Computed values

RbKPb2Sb2 (space group P3m1) was studied in PET-MAD-S 1.6 (machine-learned potential), where its bulk modulus B equals 20 GPa.
FeNi4In5 (space group P4/mmm) was studied in TM (remark: doubtful), where its total magnetic moment per atom equals 0.2 μB/atom.
Within LDA, Al2O6BrCl (space group R3m) (using the Tl2O6BrCl cell parameters) is found to have a calculated minimum direct band gap of 2.081 eV.
Within PET-OMAD-S (machine-learned potential), NbSiC2 (space group P63mc) is found to have an elastic tensor component C44 of 49.54 GPa, a Poisson's ratio ν_H in the Hill approximation of 0.322, a polycrystalline longitudinal elastic wave velocity v_l of 7.747 km/s, a polycrystalline transverse sound velocity of 3.969 km/s and a Debye temperature from elastic constants of 575.0 K.